Computed values

When the gas-phase reaction La(thd)3 → La(thd)2 + thd (thd: 2,2,6,6-tetramethyl-3,5-heptanedionato) is calculated with a collision-limit estimate on ωB97M(2)//PBE0-D3(BJ) (remark: not checked against measurements; the functionals disagree widely), the log₁₀ of the upper-bound high-pressure-limit rate coefficient in s⁻¹ at 200 °C is -36.6, the log₁₀ of the upper-bound high-pressure-limit rate coefficient in s⁻¹ at 300 °C is -26.3 and the log₁₀ of the upper-bound high-pressure-limit rate coefficient in s⁻¹ at 400 °C is -19.1.
We ran a collision-limit estimate on PBE0-D3(BJ) on the gas-phase reaction TaO(NEt2)3 → TaO(NEt2)2 + NEt2 (remark: not checked against measurements) and found that its log₁₀ of the upper-bound high-pressure-limit rate coefficient in s⁻¹ at 200 °C is -19.7, its log₁₀ of the upper-bound high-pressure-limit rate coefficient in s⁻¹ at 300 °C is -12.6 and its log₁₀ of the upper-bound high-pressure-limit rate coefficient in s⁻¹ at 400 °C is -7.6.